Computed values

Ca2AsP [No. 187] by r²SCAN+rVV10 → electron DOS mass mde 0.45 m₀, Nc at 300 K 7.6e+18 cm⁻³, energy separation to the next conduction band 0.32 eV, hole eff. mass 0.41 m₀, DOS effective mass m*_DOS (holes) 0.61 m₀, VB effective density of states at 300 K 1.2e+19 cm⁻³
BaAg2SiSe2S2 [No. 5] by r²SCAN+rVV10 → electron DOS mass mde 0.22 m₀, Nc at 300 K 2.7e+18 cm⁻³, energy separation to the next conduction band 1.72 eV, hole eff. mass 0.48 m₀, DOS effective mass m*_DOS (holes) 0.48 m₀, VB effective density of states at 300 K 8.5e+18 cm⁻³
MgMn4O8 [Pm] by r²SCAN+U → electron DOS mass mde 5.6 m₀, Nc at 300 K 3.3e+20 cm⁻³, E(next same-spin CB) − E(lowest CB) 0.13 eV, hole eff. mass 5.5 m₀, DOS effective mass m*_DOS (holes) 7.2 m₀, VB effective density of states at 300 K 4.9e+20 cm⁻³
RbLaSe2 [P63/mmc] by r²SCAN+rVV10 → electron DOS mass mde 1.6 m₀, Nc at 300 K 4.9e+19 cm⁻³, energy separation to the next conduction band 0.22 eV, hole eff. mass 1.7 m₀, DOS effective mass m*_DOS (holes) 7.7 m₀, VB effective density of states at 300 K 5.3e+20 cm⁻³
RbBr2F [No. 123] by r²SCAN+rVV10 → electron DOS mass mde 0.93 m₀, Nc at 300 K 2.3e+19 cm⁻³, energy separation to the next conduction band 3.60 eV, hole eff. mass 1.7 m₀, DOS effective mass m*_DOS (holes) 3.9 m₀, VB effective density of states at 300 K 2e+20 cm⁻³
SrCu2Se2 [No. 164] by DFT (r2SCAN) → electron DOS mass mde 0.14 m₀, Nc at 300 K 1.3e+18 cm⁻³, energy separation to the next conduction band 0.76 eV, hole eff. mass 0.62 m₀, DOS effective mass m*_DOS (holes) 1.1 m₀, VB effective density of states at 300 K 3e+19 cm⁻³
Li8P2Se [No. 71] by DFT (r2SCAN) → electron DOS mass mde 0.93 m₀, Nc at 300 K 2.2e+19 cm⁻³, energy separation to the next conduction band 0.91 eV, hole eff. mass 0.68 m₀, DOS effective mass m*_DOS (holes) 1.4 m₀, VB effective density of states at 300 K 4.1e+19 cm⁻³
RaGa2Po4 [No. 97] by r²SCAN+rVV10 → electron DOS mass mde 0.21 m₀, Nc at 300 K 2.4e+18 cm⁻³, energy separation to the next conduction band 2.14 eV, hole eff. mass 0.30 m₀, DOS effective mass m*_DOS (holes) 0.44 m₀, VB effective density of states at 300 K 7.4e+18 cm⁻³
DyLuCu2O2Se2 [No. 99] by DFT (r2SCAN) → electron DOS mass mde 0.25 m₀, Nc at 300 K 3.2e+18 cm⁻³, energy separation to the next conduction band 0.67 eV, hole eff. mass 0.82 m₀, DOS effective mass m*_DOS (holes) 2.7 m₀, VB effective density of states at 300 K 1.1e+20 cm⁻³
C12H11NO2 [P-1] by r²SCAN+rVV10 → electron DOS mass mde 6.0 m₀, Nc at 300 K 3.7e+20 cm⁻³, energy separation to the next conduction band 0.33 eV, hole eff. mass 9.5 m₀, DOS effective mass m*_DOS (holes) 12 m₀, VB effective density of states at 300 K 1.1e+21 cm⁻³
CuWO3F2 [No. 11] by DFT (r2SCAN) → electron DOS mass mde 17 m₀, Nc at 300 K 1.7e+21 cm⁻³, E(next same-spin CB) − E(lowest CB) 0.00 eV, hole eff. mass 13 m₀, DOS effective mass m*_DOS (holes) 10 m₀, VB effective density of states at 300 K 8.4e+20 cm⁻³
Tl2Cu(SeO3)2 [C2/m] by r²SCAN+rVV10 → electron DOS mass mde 8.9 m₀, Nc at 300 K 6.7e+20 cm⁻³, E(next same-spin CB) − E(lowest CB) 1.49 eV, hole eff. mass 4.2 m₀, DOS effective mass m*_DOS (holes) 5.4 m₀, VB effective density of states at 300 K 3.2e+20 cm⁻³
Cd4TeSeS2 [I-42m] by r²SCAN+rVV10 → electron DOS mass mde 0.12 m₀, Nc at 300 K 1e+18 cm⁻³, energy separation to the next conduction band 2.25 eV, hole eff. mass 0.68 m₀, DOS effective mass m*_DOS (holes) 1.6 m₀, VB effective density of states at 300 K 5e+19 cm⁻³
CsNaPtSb2 [Cmcm] by r²SCAN+rVV10 → electron DOS mass mde 2.0 m₀, Nc at 300 K 7.2e+19 cm⁻³, energy separation to the next conduction band 0.00 eV, hole eff. mass 0.68 m₀, DOS effective mass m*_DOS (holes) 1.7 m₀, VB effective density of states at 300 K 5.7e+19 cm⁻³
C12H22CdN4O14 [No. 2] by r²SCAN+rVV10 → electron DOS mass mde 12 m₀, Nc at 300 K 1.1e+21 cm⁻³, energy separation to the next conduction band 0.11 eV, hole eff. mass 28 m₀, DOS effective mass m*_DOS (holes) 13 m₀, VB effective density of states at 300 K 1.2e+21 cm⁻³
CdZnTe2 [Cm] by r²SCAN+rVV10 → electron DOS mass mde 0.10 m₀, Nc at 300 K 8.4e+17 cm⁻³, energy separation to the next conduction band 0.60 eV, hole eff. mass 0.50 m₀, DOS effective mass m*_DOS (holes) 0.82 m₀, VB effective density of states at 300 K 1.8e+19 cm⁻³
Mn2ScInO6 [No. 146] by r²SCAN+U → electron DOS mass mde 4.0 m₀, Nc at 300 K 2e+20 cm⁻³, E(next same-spin CB) − E(lowest CB) 0.48 eV, E_CBM(opposite spin) − E_CBM 1.39 eV, hole eff. mass 1.2 m₀, DOS effective mass m*_DOS (holes) 2.1 m₀
NaTl3Ce2S6 [No. 12] by r²SCAN+rVV10 → electron DOS mass mde 27 m₀, Nc at 300 K 3.5e+21 cm⁻³, energy separation to the next conduction band 0.00 eV, hole eff. mass 0.88 m₀, DOS effective mass m*_DOS (holes) 0.99 m₀, VB effective density of states at 300 K 2.5e+19 cm⁻³
Li2CuO2F [C2/m] by DFT (r2SCAN) → electron DOS mass mde 6.1 m₀, Nc at 300 K 3.7e+20 cm⁻³, energy separation to the next conduction band 0.32 eV, hole eff. mass 2.7 m₀, DOS effective mass m*_DOS (holes) 5.2 m₀, VB effective density of states at 300 K 3e+20 cm⁻³
Sr2BrCl3 [No. 38] by r²SCAN+rVV10 → electron DOS mass mde 0.44 m₀, Nc at 300 K 7.4e+18 cm⁻³, energy separation to the next conduction band 0.41 eV, hole eff. mass 2.9 m₀, DOS effective mass m*_DOS (holes) 2.5 m₀, VB effective density of states at 300 K 9.9e+19 cm⁻³
C16H16Np [P21/c] by r²SCAN+rVV10 → electron DOS mass mde 20 m₀, Nc at 300 K 2.3e+21 cm⁻³, E(next same-spin CB) − E(lowest CB) 0.00 eV, E_CBM(opposite spin) − E_CBM 0.60 eV, hole eff. mass 4.6 m₀, DOS effective mass m*_DOS (holes) 2.3 m₀
CsPuTeO6 [Imma] by DFT (r2SCAN) → electron DOS mass mde 5.2 m₀, Nc at 300 K 3e+20 cm⁻³, E(next same-spin CB) − E(lowest CB) 0.28 eV, hole eff. mass 4.8 m₀, DOS effective mass m*_DOS (holes) 5.0 m₀, VB effective density of states at 300 K 2.8e+20 cm⁻³
BaBPO5 [P3121] by DFT (r2SCAN) → electron DOS mass mde 0.49 m₀, Nc at 300 K 8.7e+18 cm⁻³, energy separation to the next conduction band 0.70 eV, hole eff. mass 2.2 m₀, DOS effective mass m*_DOS (holes) 2.4 m₀, VB effective density of states at 300 K 9.6e+19 cm⁻³
AlWO4 [P21/c] by r²SCAN+U → electron DOS mass mde 1.9 m₀, Nc at 300 K 6.4e+19 cm⁻³, E(next same-spin CB) − E(lowest CB) 0.59 eV, hole eff. mass 7.1 m₀, DOS effective mass m*_DOS (holes) 13 m₀, VB effective density of states at 300 K 1.2e+21 cm⁻³